DFT results

Calculations on a Hf atom (in Cl3Hf; bonded to 3 Cl, and to 2 O of the surface) of the adsorbed product of the step O-H* + HfCl4 → O-HfCl3* + HCl on amorphous HfO2 with 6.7 OH per nm² (coverage 0.84 per nm²) with r²SCAN ΔSCF on r²SCAN+rVV10 geometries (remark: not checked against measurements; one small patch, and a learned potential made the glass; the product may have lower forms; less sure for a transition metal in a compound) yield a core-level Hf 4f7/2 binding-energy shift (relative to Hf bonded to 4 Cl in gaseous HfCl4) of -3.05 eV, an initial-state part of the Hf 4f7/2 shift (relative to Hf bonded to 4 Cl in gaseous HfCl4) of -2.10 eV and a final-state (screening) part of the Hf 4f7/2 shift (relative to Hf bonded to 4 Cl in gaseous HfCl4) of -0.95 eV.
With PBEsol ΔSCF on r²SCAN+rVV10 geometries, we obtain for a Hf atom (in C8H20HfN2; bonded to 2 N, and to 2 O of the surface) of the adsorbed product of the step O-H* + O-Hf(NEt2)3* → (O)2Hf(NEt2)2* + HNEt2 (earlier: Hf(NEt2)4 binds at O-H and loses NEt2 as HNEt2) on non-crystalline SiO2 carrying 4.1 OH per nm² of surface (coverage 0.69 × 10¹⁴ cm⁻²) (remark: not checked against measurements; one small patch, and a learned potential made the glass; the surface is metastable, as it has a lower form; the product may have lower forms; less sure for a transition metal in a compound) a core-level Hf 4f7/2 binding-energy shift (relative to Hf bonded to 4 N in gaseous Hf(NEt2)4) of 0.93 eV.